Within r²SCAN, YMg3Pd (P21/m) is found to have a width of the photon-energy range with hyperbolic dispersion of 0.00 eV and an absorptive part ε2 of the interband dielectric function averaged from 800 to 2500 nm of 49.
Within r²SCAN, Y2CoGe2 (C2/m) is found to have a volume per atom of 20 A^3/atom.
AuZr2Sc (Immm, orthorhombic) was studied in r²SCAN (remark: metallic, and in good metals electrons carry most of the heat), where its ratio of bulk to shear moduli (K/G) equals 2.35, its longitudinal elastic wave velocity (vl) equals 4.22 km s⁻¹, its transverse elastic wave velocity vt equals 2.20 km s⁻¹, its average sound velocity equals 2.46 km s⁻¹, its Debye temp. equals 266 K and its minimum phonon thermal conductivity equals 0.63 W/(m·K).
TaKF6 (Fm-3m, cubic) was studied in r²SCAN, where its cohesive energy with SOC equals 5.20 eV atom⁻¹.
Ga4Pd3Ir (R3, rhombohedral) was studied in r²SCAN, where its volume-specific absorption cross-section σ_abs/V of a small sphere in H₂O (400–700 nm) equals 13 μm²/μm³ and its volume-specific absorption cross-section σ_abs/V of a small sphere in H₂O (700–1350 nm) equals 6.0 μm²/μm³.
Y6MnBr10 (P-1) was studied in r2SCAN+rVV10, where its valence-band separation Ev1 − Ev2 within the VBM spin channel equals 0.01 eV.
BaPdInGe2 (I4mm) was studied in r²SCAN, where its B0 equals 68 GPa.
HgYKS3 (Cmcm, orthorhombic) was studied in r2SCAN+rVV10 shifted to the HSE06 gap, where its na(589 nm) equals 2.42, its n (E ∥ b, λ = 589 nm) equals 2.32 and its c-axis refractive index at 589 nm equals 2.55.
Pt12Rh3Co (P4/mmm, tetragonal) was studied in HSE06, where its theoretical band gap Eg equals 0.0 eV.
Within r2SCAN+U shifted to the HSE06 gap, TiCr4La4BaO15 (Cmmm, orthorhombic) is found to have a direct absorption edge (α = 1 μm⁻¹) of 3.48 eV, a theoretical energy difference ΔE (absorption onset minus band gap) of 0.19 eV, a direct absorption edge (α = 10 μm⁻¹) of 3.95 eV, an optical absorption coefficient for vertical transitions at a wavelength of 589 nm of 0.00 per μm and a maximum theoretical PV efficiency for a 0.5-micrometer-thick absorber (direct absorption only) of 1.6 %.
Hg2La (P6/mmm, hexagonal) was studied in r²SCAN, where its net spin moment equals 0.1 Bohr magnetons per atom.
GaYLa2 (Cmcm, orthorhombic) was studied in r²SCAN, where its volume per atom equals 32 A^3/atom.
Sn4Ti6Sc (R-3m, rhombohedral) was studied in r²SCAN, where its Vzz(Sc) equals -2.48 ×10²¹ V/m², its asymmetry parameter η of the Sc EFG tensor equals 0.00, its unsigned quadrupole coupling constant (QCC) of Sc equals 13.2 MHz, its Sc NQR frequency ν_NQR (highest line) equals 2.82 MHz, its Vzz(Ti) equals -3.58 ×10²¹ V/m² and its asymmetry parameter η of the Ti EFG tensor equals 0.03.
NaMgAs (P4/nmm) was studied in HSE06, where its theoretical band gap Eg equals 1.8 eV.
C13H9Fe2NO6S (P-1) was studied in r2SCAN + spin-orbit coupling, where its SOC-induced valence-band spin splitting equals 0.00 meV, its valence-band linear Rashba/Dresselhaus spin-splitting coefficient equals 0.00 eV Å, its spin splitting of the conduction band equals 0.00 meV and its conduction band spin splitting parameter αc equals 0.00 eV Å.
Sn2In (I4/mmm, tetragonal) was studied in r²SCAN, where its ε′(633 nm) equals -43 and its Im(ε) at 633 nm equals 28.